formula	space group	functional	result
Sr$_2$CaAs$_2$ (strontium calcium arsenide)	P$\bar{3}$m1	HSE06	calculated band gap 1.09 eV
NiIrO$_4$ (nickel iridium oxide)	I4$_1$md	r2SCAN+U	log moment slope with log volume 2.24; hydrostatic bulk modulus 198 GPa
K8I3Br4Cl	R-3m	r2SCAN+rVV10	nearest neighbours (K–Br) 3.26 Å; nearest neighbours (K–Cl) 3.29 Å; nearest neighbours (K–I) 3.43 Å
Sr$_2$Pd$_3$Ge$_2$ (strontium palladium germanide)	C2/m	r2SCAN	mean Bader charge (Sr) 1.37 e; mean Bader charge (Pd) -0.67 e; mean Bader charge (Ge) -0.36 e
Ce2YN3	Immm	r2SCAN	interband ε2 (3 eV) 4.4; interband ε2 (5 eV) 4.7
Sc$_6$Al$_2$ON	Fm$\bar{3}$m	r2SCAN	interband ε2 (3 eV) 12; interband ε2 (5 eV) 6.9
BaSr3Zn	Pm-3m	r2SCAN	formation energy -0.04 eV/atom
monoclinic CuNb2O6	P21/c	r2SCAN	distance to the next valence band of its spin 0.00 eV